Simulation summary

Within LDA, V substituting for Mo in TaMoSe4 [P-6m2] (under -0.75% of biaxial strain in the (0001) plane, 1 in 4) (remark: doubtful) is found to have a DOS within ~0.4 eV of E_F of 0.516 states/eV per atom.

HfZr3Ti2N6 [P-3m1] was studied in PBEsol, where its DOS within ~0.4 eV of E_F equals 0.344 states/eV per atom.

Within PBEsol, In substituting for Al (site 1 of 4) in NaZrAl4 [Pm] (1 in 16) is found to have a DOS within ~0.4 eV of E_F of 0.480 states/eV per atom.

Ga_{Si} (site 2 of 4) in CoPtNi2Si4 [Pm] (x_Ga = 25%) was studied in r2SCAN+rVV10, where its DOS within ~0.4 eV of E_F equals 0.335 states/eV per atom.